PBE0-D3(BJ)//ωB97X-D3(BJ) predicts that the gas-phase ligand-exchange reaction MoOCl$_3$ + SiH(CH$_3$)$_3$ → MoH(O)Cl$_2$ + SiCl(CH$_3$)$_3$ (remark: not checked against measurements) has an enthalpy of activation at 298 K (doublet pathway, from separated reactants) of 9.9 kJ/mol.

r2SCAN+rVV10//rev-vdW-DF2 gives the reaction Ti(CH3CH(CH3)O)2(NH2)* → Ti(CH3CH(CH3)O)2* + NH2* on N/Ti-terminated TiN(100) (remark: this method puts whole depositions too far uphill) a Δ$_r$E for separately adsorbed species of 1.09 eV.

ωB97X-D3(BJ) predicts that gaseous SnFBr3⁻ (doublet, anion of: tribromofluorotin) has an E$_{ZPE}$ of 0.096 eV, a lowest harmonic vibrational frequency of 18 1/cm and a highest harmonic frequency of 566 1/cm.

DFT-r2SCAN gives Sn on Si's site next to interstitial C in diamond cubic Si (space group Fd-3m) (in its lowest form at each charge) a transition level ε(+/0) measured from the VBM of 0.11 eV, a linear pressure coefficient of ε(+1/0) − E$_{VBM}$ of -8 meV/GPa and a pressure coefficient of E$_C$ − ε(+1/0) of -10 meV/GPa.

LAK on r2SCAN geometries gives a Zn atom (bonded to 4 O; 3.36 Å from the defect) at an O vacancy holding one H (charge -1; as H on metal; the missing O was bonded to 2 In and 1 Ga; nearest metals Zn at 1.7 Å, In at 2.0 Å, In at 2.5 Å, Zn at 3.0 Å and Ga at 3.5 Å) in a-InGaZnO$_4$ (cooling rate 270 K/ps) (remark: such values missed their lab check; a learned potential made the glass; it may ionize in a larger cell; metals trap two of the electrons, and in HSE06 such forms are almost never as stable as charge +1) a C_Q(⁶⁷Zn) of 24.8 MHz.

HSE06-D3(BJ)//r2SCAN+rVV10 predicts that the etch step (*O)2Si(OH)2 + HF(g) + H2O(g) → (*O)2SiF(OH) + H2O(g) + H2O(g) (HF replacing OH, with H2O as the proton's relay) on a-SiO$_2$ surface, OH coverage 4.1 nm⁻² (four-coordinate silicon site, initial bond distances to oxygen 1.60, 1.63, 1.64 and 1.64 Å, 1.45 nm² cell) (remark: not checked against measurements; one patch of a glass that a learned potential made; one site of one small amorphous model; the surface is metastable, as it has a lower form) has a combined adsorption energy of the two reactant molecules before reaction (negative = exothermic) of -1.36 eV, a reaction energy from the separated reactants to the separated products of -0.12 eV, a best-site net reaction energy including product desorption, relative to the separated reactants of -0.27 eV, a reaction energy before product desorption, relative to the separated reactants of -0.94 eV and a combined desorption energy of the two gas-phase products of 0.82 eV.

PBEsol ΔSCF on r2SCAN+rVV10 geometries gives a Si atom (in C3H9Si; bonded to 3 C, and to O of the surface) of reacted SiMe3(NHSiMe3) (split into C3H9Si (on O) and C3H10NSi (on Hf)) on bare monoclinic-phase HfO$_2$ ($\bar{1}$11) substrate (coverage 0.76 × 10¹⁴ cm⁻²) (remark: its lab check passed, but had no case like this; other products may be lower) a Si 2p3/2 core ionization energy (relative to the vacuum level of the surface with no adsorbate, calibrated using one experimental peak) of 106.10 eV.

r2SCAN + transition-state theory with r2SCAN vibrations predicts that a Ta$_{i}$ center in tantalum disilicide (space group P6$_2$22, no. 180) (remark: this method missed its lab check on diffusion in compounds; a lower path may exist) has a lg D of the defect itself, ⊥ c, 300 °C, D in cm² s⁻¹ of -9.9.

optB88-vdW//r2SCAN+rVV10 predicts that the reaction Mo(NMe2)4 → MoC8H24N4* (in which the surface's N-Si bond parts; Mo(NMe2)4 = tetrakis(dimethylamido)molybdenum) on non-crystalline Si$_3$N$_4$ with 4.3 surface NH$_2$ and 4.3 surface NH per square nanometer (surface cell area 1.16 nm²) (remark: r2SCAN+rVV10 missed its lab check on barriers; a structure isn't fully relaxed; its edge-sharing tetrahedra may be unusually reactive; one patch of a glass that a learned potential made; the slab has a lower form) has a transition-state level, with the zero of energy at the separated reactants of 0.50 eV.

DFT-PBEsol predicts that an Ru monomer at an A step, the kind with square microfacets, on Ru(0001) has a nearest-neighbour distance to Ru at the foot of the step of 2.45 angstrom, a Bader partial charge at the base of the step of -0.04 e and an absolute Hirshfeld spin moment at the foot of the step of 0.00 μB.

rev-vdW-DF2 predicts that SiH3Br adsorbed on Si-terminated C54-TiSi2(111) precovered with 17.6 Si per nm² (1.36 nm² cell) (remark: the surface itself rearranges; the layer rearranges into a lower form than its reference; the layer has a lower arrangement that the search missed; the search may have missed a lower arrangement of the layer) has a Bader net charge Q$_{ads}$ of -0.03 e, an adsorption-induced work function change of -0.08 eV and a wavenumber of the stiffest harmonic adsorbate mode of 2191 1/cm.

r2SCAN+rVV10 predicts that a substrate-free ZrO$_2$ film with a thickness of 5 cation layers, cut parallel to the (111) plane of the polar Pca21 crystal (P$_s$ along c, 1×2 surface mesh, O²⁻ added to and removed from the positive and negative faces respectively, 1 each per 92 Å² cell) (remark: not checked against measurements; the k-mesh can miss a band edge) has an ionization potential of the positively poled surface of 7.06 eV, an ionisation energy at the polarisation's negative face of 6.77 eV, an electron affinity (positive polarization face) of 3.11 eV, a χ (P⁻ surface) of 2.82 eV and a calculated bandgap energy (counting any surface states) of 3.95 eV.

transition-state theory with Eckart tunneling on PW6B95-D3(BJ)//ωB97X-D3(BJ) predicts that the gas-phase reaction Al(CH$_3$)$_3$ + N$_2$H$_4$ → Al(NH$_2$NH)(CH$_3$)$_2$ + CH$_4$ (remark: the same calculation in ωB97M-V missed its lab check on rates) has a log10 of the high-pressure-limit rate constant (cm³ molecule⁻¹ s⁻¹) at 100 °C of -16.5, a log10 of the high-pressure-limit rate constant (cm³ molecule⁻¹ s⁻¹) at 200 °C of -16.0, a log10 of the high-pressure-limit rate constant (cm³ molecule⁻¹ s⁻¹) at 300 °C of -15.6 and a log10 of the high-pressure-limit rate constant (cm³ molecule⁻¹ s⁻¹) at 400 °C of -15.2.

B3LYP-D4/C-PCM predicts that intermediate 1 for Si-N cleavage of SiF3-NHSi(OH)3 (Si3N4 cluster model) by HF in aqueous solution (3 further explicit waters, etchant at 1 mol/L, associative path; at this point: adduct) has a Si–N(leaving group) distance of 1.720 angstrom.

r2SCAN+rVV10 predicts that Ta(NtBu)(NEt2)3 adsorbed on hydroxylated anatase TiO2(001), with 4.7 terminal OH per nm² (non-dissociative adsorption, θ = 0.39 nm⁻²) (remark: the real surface's reconstruction is left out; at best metastable, as a reacted form is lower in r2SCAN+rVV10) has a deformation energy of the surface of 0.31 eV, a ΔE$_{def}$ of the adsorbate of 0.28 eV, an interaction energy (E$_{int}$) of the distorted fragments, adsorbate and surface of -2.00 eV and a nonlocal dispersion contribution to the adsorption energy of -0.90 eV.

DFT-r2SCAN predicts that hydrogen diffusing interstitially in OsAl (space group Pm$\bar{3}$m, no. 221) (rate-limiting transition state for 3D diffusion, H with 3 Os and 2 Al neighbors) has a net Bader charge of hydrogen of -0.51 e and a V$_{Bader}$(H) of 3.6 Å³.